Calculated properties

Crystal	Symmetry	Case	Functional	Remark	Result
La5Ru3Ga2 intermetallic	I2_13, cubic	In atom occupying a Ga lattice site (In_Ga), 1 in 8	r2SCAN+SOC	doubtful: it includes the strain energy of another functional's geometry	substitution energy E_sub 0.27 eV
ScSiTe3	P-31m, trigonal	-	rev-vdW-DF2	-	volume per atom 30.2 Å^3/atom
La2ZnGa2 intermetallic	C2/m, monoclinic	neutral Ga self-interstitial (Ga_i), 30-atom cell	r2SCAN	-	maximum host-atom displacement 0.517 angstrom
Mg4IrNiIn2	P-6m2	Ag substituting for Mg (next to 3 In, 3 Ir, 4 Mg and 1 Ni), 1 in 16	HSE06	doubtful: it includes the strain energy of another functional's geometry	substitution energy E_sub 0.30 eV